Simulation summary

formula  case  method  remark  result
amorphous In-Zn oxide (In:Zn = 1:3)  Zn atom (bonded to 4 O at 1.95 to 2.09 Å), defect-free, quenched sample 6  r²SCAN with semicore states  such values missed their lab check; a learned potential made the glass  quadrupole coupling C_Q of ⁶⁷Zn 50.9 MHz
amorphous ternary oxide containing gallium and zinc in a mole ratio of 1 to 2  Zn atom (neighbours O at 1.87, 1.96, 2.05 and 2.07 Å; nearest metal Ga at 2.89 Å; 2.5 Å from the defect) at interstitial H (charge +1; as a hydroxyl; nearest metals Zn at 2.5 Å, Zn at 2.5 Å, Zn at 2.5 Å, Zn at 2.8 Å and Zn at 2.8 Å)  LAK on r²SCAN geometries  such values missed their lab check; a learned potential made the glass  quadrupole coupling C_Q of ⁶⁷Zn -28.9 MHz; field-gradient asymmetry η 0.04
amorphous ternary oxide containing indium and zinc in a mole ratio of 1 to 5  Zn atom (with a share of the trapped electrons; neighbours O at 1.96 and 2.02 Å; H at 1.76 Å; nearest metal Zn at 2.51 Å; 1.71 Å from the defect) at an O vacancy with one H 2.7 Å away (charge -1; as H on metal; the missing O was bonded to 4 Zn; the metals nearest to the vacant site are Zn at 1.6 Å, Zn at 1.7 Å, Zn at 1.7 Å, Zn at 2.8 Å and Zn at 3.1 Å)  r2SCAN  such values missed their lab check; a learned potential made the glass; metals trap two of the electrons, and in HSE06 such forms are almost never as stable as charge +1  quadrupole coupling C_Q of ⁶⁷Zn 10.5 MHz; field-gradient asymmetry η 0.83
amorphous In-Ga-Zn oxide (In:Ga:Zn = 1:3:6)  Zn atom (bonded to 4 O; 3.38 Å from the defect) at interstitial H (charge -1; as a hydroxyl; nearest metals Zn at 2.4 Å, Ga at 2.4 Å, Ga at 2.6 Å, Ga at 2.8 Å and Zn at 3.1 Å)  r2SCAN  such values missed their lab check; a learned potential made the glass; metals trap two of the electrons, and in HSE06 such forms are almost never as stable as charge +1  quadrupole coupling C_Q of ⁶⁷Zn -26.9 MHz; field-gradient asymmetry η 0.80